| Compound | Case | Theory | Ionization energy [eV] |
|---|---|---|---|
| SnS$_2$ | ultrathin sheet | HSEsol | 7.38 |